Calculated properties

[r2SCAN meta-GGA] O-vacancy defect near the interface of an amorphous La₂O₃ film on amorphous SiO₂, 1.5 Å into the amorphous La2O3 from interface 2, at a site bonded to 4 La (remark: one site in one model; the glass itself may hold the carrier; a lower electronic state wasn't relaxed; a nearby site is lower; a lower state of another sort isn't counted; not converged with the cell's size; the same calculation in HSE06 missed its lab check): (+1/0) charge transition level above the a-La₂O₃ VBM = 2.75 eV